Computed values

Formula & Space group & Theory & Result \\
\hline
C29H32N4O4 & I-4 & r2SCAN+rVV10 & electron density of states mass 12 m_e; effective density of conduction states at 300 K 1e+21 per cm³; distance to the next conduction band 0.00 eV; hole mass 19 m_e; hole density of states mass 13 m_e; effective density of valence states at 300 K 1.1e+21 per cm³ \\
Cs3Sr2PuO6 & C2/m & DFT-r2SCAN & electron density of states mass 24 m_e; effective density of conduction states at 300 K 2.9e+21 per cm³; distance to the next conduction band of its spin 0.37 eV; hole mass 15 m_e; hole density of states mass 14 m_e; effective density of valence states at 300 K 1.3e+21 per cm³ \\
Cs₂UO₂Cl₄ (caesium uranyl chloride) & C2/m & r2SCAN+rVV10 & electron density of states mass 38 m_e; effective density of conduction states at 300 K 5.9e+21 per cm³; distance to the next conduction band 0.13 eV; hole mass 7.6 m_e; hole density of states mass 9.7 m_e; effective density of valence states at 300 K 7.5e+20 per cm³ \\
CsPrS2 & P63/mmc & r2SCAN+rVV10 & electron density of states mass 1.3 m_e; effective density of conduction states at 300 K 3.5e+19 per cm³; distance to the next conduction band 0.24 eV; hole mass 1.6 m_e; hole density of states mass 4.4 m_e; effective density of valence states at 300 K 2.3e+20 per cm³ \\
K₂C₃O₅N₄ & P2₁/c & DFT-r2SCAN & electron density of states mass 9.4 m_e; effective density of conduction states at 300 K 7.2e+20 per cm³; distance to the next conduction band 0.00 eV; hole mass 4.2 m_e; hole density of states mass 7.3 m_e; effective density of valence states at 300 K 4.9e+20 per cm³ \\
CsRb5ZnFeO5 & Cm & r2SCAN+U & electron density of states mass 0.47 m_e; effective density of conduction states at 300 K 8e+18 per cm³; distance to the next conduction band of its spin 0.80 eV; hole density of states mass 18 m_e; effective density of valence states at 300 K 2e+21 per cm³; distance to the next valence band of its spin 0.03 eV \\
YAg₂BiSe₄ & P2/m & DFT-r2SCAN & electron density of states mass 0.29 m_e; effective density of conduction states at 300 K 4e+18 per cm³; distance to the next conduction band 1.16 eV; hole mass 0.25 m_e; hole density of states mass 0.34 m_e; effective density of valence states at 300 K 5e+18 per cm³ \\
KAlF₄ (potassium aluminium tetrafluoride) & P4/mbm & DFT-r2SCAN & electron density of states mass 0.54 m_e; effective density of conduction states at 300 K 1e+19 per cm³; distance to the next conduction band 2.12 eV; hole mass 7.2 m_e; hole density of states mass 18 m_e; effective density of valence states at 300 K 1.8e+21 per cm³ \\
La₂AgSbS₅ & Cmc2₁ & DFT-r2SCAN & electron density of states mass 0.79 m_e; effective density of conduction states at 300 K 1.8e+19 per cm³; distance to the next conduction band 0.60 eV; hole mass 0.81 m_e; hole density of states mass 1.3 m_e; effective density of valence states at 300 K 3.7e+19 per cm³ \\
FrNa₂SbS₄ & I4̄2m & r2SCAN+rVV10 & electron density of states mass 1.2 m_e; effective density of conduction states at 300 K 3.1e+19 per cm³; distance to the next conduction band 1.81 eV; hole mass 2.1 m_e; hole density of states mass 4.8 m_e; effective density of valence states at 300 K 2.6e+20 per cm³ \\
NaPdPSe₄ & I4/mcm & r2SCAN+rVV10 & electron density of states mass 1.1 m_e; effective density of conduction states at 300 K 2.7e+19 per cm³; distance to the next conduction band 0.50 eV; hole mass 1.1 m_e; hole density of states mass 1.1 m_e; effective density of valence states at 300 K 2.9e+19 per cm³ \\
Pb₂Cu₇(AsO₄)₆ & P1̄ & DFT-r2SCAN & electron density of states mass 3.8 m_e; effective density of conduction states at 300 K 1.9e+20 per cm³; distance to the next conduction band of its spin 0.04 eV; distance to the conduction bottom of the other spin 0.10 eV; hole mass 16 m_e; hole density of states mass 8.3 m_e \\